{"compound": "bare Mo(110) surface relative to amorphous SiO₂ with 4.1 OH nm⁻²", "system": "initial uptake of MoOF4 after the inhibitor bis(dimethylamino)dimethylsilane (100 Pa; a layer with a one-molecule gap in each cell wherever it stays), precursor supplied at 10 Pa", "method": "transition-state theory on r2SCAN+rVV10 (no better than guessing on published processes)", "remark": "this method missed its lab check on sticking probabilities; first steps on ideal surfaces, not a film's selectivity; one patch of a glass that a learned potential made; the slab has a lower form; this approach missed its lab check on selectivity; uptake on Mo(110) is rough", "base-10 logarithm of the uptake rate on Mo(110) relative to SiO₂ at 250 °C": 4.6}